At the DFT (PBEsol) level, the band of the C-C stretch of CH bonded to two C and Ru (mixed with the bend of CH bonded to two C and Ru; the higher in wavenumber of 2 such; 2 modes per cell) at the reacting site after the step O-H* + RuCp2 → O-Ru(C5H5)* + CpH on SiO₂(101) (α-cristobalite, 4.9 single silanols/nm²) (1.6 nm² cell) (remark: not checked against measurements; the product may have lower forms) shows an integrated IR absorption intensity per cell, polarised along the surface normal of 0.4 km/mol.